First-principles data

| Crystal | System | Functional | Remark | Thermochemical threshold at 0 K [eV] |
|---|---|---|---|---|
| dissociative electron attachment to Rh(CO)(NH3) in the gas phase with products Rh(NH3)⁻ (as loosely held pieces) and CO | - | ωB97M-V//ωB97X-D3(BJ) | not checked against measurements | 2.18 |
| gas-phase dissociative electron attachment e⁻ + SiMe2Ph → SiMePh + CH3⁻ | - | CCSD(T)//ωB97X-D3(BJ) | not checked against measurements | 2.55 |
| gas-phase ion-pair formation e⁻ + SnCl3(hfac) → SnCl2(hfac)⁺ + Cl⁻ + e⁻ | hfac: hexafluoroacetylacetonato | ωB97M-V//ωB97X-D3(BJ) | not checked against measurements | 7.34 |
| dissociative electron attachment to Mo(CO)(NH3) in the gas phase with products Mo(NH3)⁻ (as loosely held pieces) and CO | - | PBE0-D3(BJ)//ωB97X-D3(BJ) | not checked against measurements | 1.16 |
| the gas-phase dissociative ionization e⁻ + S(NHMe)(NEtMe) → S(NHMe)⁺ + NEtMe + 2 e⁻ | - | ωB97M-V//ωB97X-D3(BJ) | not checked against measurements | 10.21 |
| gas-phase dissociative electron attachment e⁻ + SnMe3(NMe2) → SnMe2(NMe2)⁻ + CH3 | - | CCSD(T)//ωB97X-D3(BJ) | not checked against measurements | 1.08 |
| dissociative ionization of gaseous LaCl3(CO) to LaCl3⁺ + CO + 2e⁻ by electron impact | - | r2SCAN-D4//ωB97X-D3(BJ) | not checked against measurements | 10.35 |
| the gas-phase dissociative electron attachment e⁻ + Mo(acac)3 → Mo(acac)2⁻ (rearranged) + acac | acac: acetylacetonato | ωB97M-V//ωB97X-D3(BJ) | not checked against measurements; a ground state's spin is unsure | 3.55 |
| gas-phase dissociative electron attachment e⁻ + BMe2(hfac) → BMe(hfac) + CH3⁻ | hfac: hexafluoroacetylacetonato | ωB97M-V//ωB97X-D3(BJ) | not checked against measurements | 1.63 |
| gas-phase ion-pair formation e⁻ + NbCl4(OSiMe3) → NbCl3(OSiMe3)⁺ + Cl⁻ + e⁻ | - | PBE0-D3(BJ)//ωB97X-D3(BJ) | not checked against measurements | 6.42 |
| the gas-phase dissociative electron attachment e⁻ + CoEt(CO)4 → CoEt(CO)3⁻ (rearranged) + CO | - | ωB97M-V//ωB97X-D3(BJ) | not checked against measurements; the double hybrid and the other functionals disagree | -0.36 |
| the gas-phase dissociative ionization e⁻ + S(OiPr)2 → S(OiPr)⁺ + OiPr + 2 e⁻ | - | PBE0-D3(BJ)//ωB97X-D3(BJ) | not checked against measurements | 10.99 |
| gas-phase dissociative electron attachment e⁻ + CoF(iPr-amd) → Co(iPr-amd) + F⁻ | iPr-amd: N,N'-diisopropylacetamidinato | PBE0-D3(BJ)//ωB97X-D3(BJ) | not checked against measurements | 2.36 |
| gas-phase ion-pair formation e⁻ + Y(iPr)Cl2 → YCl2⁻ + iPr⁺ + e⁻ | - | ωB97M-V//ωB97X-D3(BJ) | not checked against measurements | 8.31 |
| gas-phase dissociative electron attachment e⁻ + Hf(NMe2)(OEt) → Hf(OEt) + NMe2⁻ | - | CCSD(T)//ωB97X-D3(BJ) | not checked against measurements | 3.46 |
| gas-phase dissociative electron attachment e⁻ + Cu(nacnac)(OH2) → Cu(OH2) + nacnac⁻ | nacnac: N,N'-dimethyl-2,4-pentanediiminato | r2SCAN-D4//ωB97X-D3(BJ) | not checked against measurements | 2.05 |
| the gas-phase ion-pair formation e⁻ + Rh(NMe2)3 → Rh(NMe2)2⁻ + NMe2⁺ (rearranged) + e⁻ | - | r2SCAN-D4//ωB97X-D3(BJ) | not checked against measurements; a ground state's spin is unsure | 7.54 |
| gas-phase dissociative electron attachment e⁻ + TeH(OtBu) → Te(OtBu) + H⁻ | - | B2GP-PLYP-D3(BJ)//ωB97X-D3(BJ) | not checked against measurements | 1.99 |
| gas-phase dissociative ionization e⁻ + Pt(OH)(acac) → Pt(acac) + OH⁺ + 2 e⁻ | acac: acetylacetonato | ωB97M-V//ωB97X-D3(BJ) | not checked against measurements | 16.52 |
| gas-phase dissociative ionization e⁻ + InMe2(tBu) → InMe2 + tBu⁺ + 2 e⁻ | - | CCSD(T)//ωB97X-D3(BJ) | not checked against measurements | 9.10 |
| gas-phase dissociative electron attachment e⁻ + BCl2(OPh) → BCl2 + OPh⁻ | - | CCSD(T)//ωB97X-D3(BJ) | not checked against measurements | 2.72 |
| gas-phase dissociative ionization e⁻ + Si(iBu)F3 → Si(iBu)F2⁺ + F + 2 e⁻ | - | CCSD(T)//ωB97X-D3(BJ) | not checked against measurements | 14.17 |
| gas-phase ion-pair formation e⁻ + SbCl2(NEtMe) → SbCl(NEtMe)⁺ + Cl⁻ + e⁻ | - | r2SCAN-D4//ωB97X-D3(BJ) | not checked against measurements | 6.57 |
| electron-impact ion-pair formation from gas-phase SeCl(NiPr2) giving Se(NiPr2)⁺ and Cl⁻ | - | CCSD(T)//ωB97X-D3(BJ) | not checked against measurements | 6.17 |